DFT results

r²SCAN+U run on BiCoPdO6 (P-31c) finished: V/N = 10.9 Å^3/atom
r²SCAN run on La2YbSi2 (P4/mbm) finished: theoretical band gap in the presence of spin-orbit coupling = 0.00 eV
HSE run on FeSe4O10 (Pnc2) finished: size of the largest magnetic moment inside any iron atomic sphere = 4.05 μ_B, size of the largest magnetic moment inside any oxygen atomic sphere = 0.18 μ_B
r²SCAN run on Li-natrolite (Li2Al2Si3O10·2H2O) finished: V/N = 11.5 Å^3/atom